First-principles data

MS0 run on monoclinic BiAlTe3 (bismuth aluminum telluride) (P2_1/m, #11), (010) surface, d_slab = 16.6 Å finished: ionisation energy = 5.28 eV
HSE06 run on triclinic MgTiO3 (magnesium titanium oxide) (P-1, #2), (100) surface, d_slab = 5.0 Å finished: ionisation energy = 6.77 eV
HISS run on monoclinic MgAgCl3 (magnesium silver chloride) (P2_1/m, #11), (001) surface, d_slab = 17.7 Å finished: ionisation energy = 7.87 eV
r²SCAN+D4 run on monoclinic Ca2LaSbO6(001) (P2_1/c, #14), d_slab = 4.1 Å finished: ionisation energy = 3.91 eV
rVV10 run on monoclinic SbSe2 (C2/m, #12), atomically thin sheet, 1 ML finished: ionisation energy = 5.25 eV
HSE06 run on rhombohedral In3Ga2PSb4(11-20) (R3m, #160), d_slab = 8.8 Å finished: ionisation energy = 5.04 eV
HSE06 run on trigonal In2Al2NP3(11-20) (P3m1, #156), d_slab = 5.8 Å finished: ionisation energy = 5.89 eV
r²SCAN+rVV10 run on orthorhombic ZrSnS4 (zirconium tin sulfide) (Pmn2_1, #31), atomically thin sheet, 1 ML finished: ionisation energy = 6.91 eV
SCAN+rVV10 run on MgPbSSe (P-6m2), (11-20) surface, 4.0 Å film finished: ionisation energy = 5.59 eV
r²SCAN+rVV10 run on monoclinic PbHfO3 (lead hafnium oxide) (C2/m, #12), (110) surface, d_slab = 14.9 Å finished: ionisation energy = 5.17 eV
r2SCAN run on orthorhombic In3AsSSe2(100) (Pmn2_1, #31), d_slab = 8.2 Å finished: ionisation energy = 5.80 eV
HSEsol run on Rb2MgCl2Br2 (I4/mmm), (100) surface, 12.5 Å film finished: ionisation energy = 6.55 eV
HISS run on rhombohedral Cs3K2AuAs2 (cesium potassium gold arsenide) (R-3m, #166), (11-20) surface, d_slab = 11.9 Å finished: ionisation energy = 2.36 eV
SG4 run on monoclinic Ge3Si(001) (P2_1/m, #11), 13.0-Å-thick slab passivated with hydrogen finished: ionisation energy = 4.17 eV
PBEsol run on NiS2, sheet finished: ionisation energy = 5.32 eV
rev-vdW-DF2 run on PbCN2 (Pnma), sheet, 1 layer finished: ionisation energy = 4.64 eV
HSE06 run on orthorhombic CdHg4Se3Te2(100) (Imm2, #44), d_slab = 4.5 Å finished: ionisation energy = 5.69 eV
HISS run on rhombohedral HNiOCl(010) (R3m, #160), d_slab = 4.9 Å finished: ionisation energy = 7.96 eV
LDA run on rhombohedral Sr2AuN (strontium gold nitride) (R3m, #160), (11-20) surface, d_slab = 7.6 Å finished: ionisation energy = 2.32 eV
r2SCAN run on tetragonal BaAl2S4 (barium aluminum sulfide) (I422, #97), (100) surface, d_slab = 7.7 Å finished: ionisation energy = 6.53 eV
PBEsol run on monoclinic ScBiO3 (scandium bismuth oxide) (P2_1/c, #14), (001) surface, d_slab = 15.0 Å finished: ionisation energy = 5.45 eV
TASK run on tetragonal CdAs2 (cadmium arsenide) (P4_12_12, #92), (001) surface, d_slab = 20.6 Å finished: ionisation energy = 4.57 eV
LDA run on Mg2ZnO3 (Cmmm), (010) surface, 19.1 Å film finished: ionisation energy = 4.81 eV
optB88-vdW run on tetragonal Al2SiTe(110) (I-42d, #122), d_slab = 10.5 Å finished: ionisation energy = 5.02 eV